DFT results

Y on Zr's site next to interstitial H in ZrSiO4 (I41/amd) (charge -1, spin 1/2, about C1 symmetry) was studied in DD-PBE0 on HSE06 geometries (remark: this charge is never the stable one), where its total spin population on the H atoms equals 0.02 electrons, its total spin population on the O atoms equals 0.21 electrons, its total spin population on the Si atoms equals 0.02 electrons, its total spin population on the Y atoms equals 0.00 electrons and its total spin population on the Zr atoms equals 0.75 electrons.